ClHSc (space group R-3m, rhombohedral), 2D sheet, 2 layers; HSE06+D3(BJ); computed bandgap: 0.00 eV